Simulation summary

AuMnSe4 in P2/m, spins parallel / r2SCAN / net spin moment 0.67 μ_B/atom